Calculated properties

Calculations on a Fe dopant on a Ga site (site 2 of 2) in Ga₂InN₃ (P3m1) (on 1 of 8 sublattice sites) with DFT (PBE) yield a total spin magnetic moment of the cell of 5 Bohr magnetons and a largest on-site spin moment of 3.626 Bohr magnetons.
Calculations on a (100) film of HfO2 (about 7 Å thick) with DFT (r2SCAN) yield an EA of 1.83 eV.
With DFT (PBEsol), we obtain for the (110) face of beta-brass (CuZn) (10.3 Å thick film) a workfunction of 4.79 eV.
Calculations on alpha-quartz GeO₂ (P3₁21) with PBE0@PBE yield a calculated largest energy gap near the Fermi level of 5.819 eV and a calculated energy of the lowest unoccupied state relative to the highest occupied state of 5.819 eV. Experimentally, it has a band gap of 6.6 eV (hexagonal, quartz type).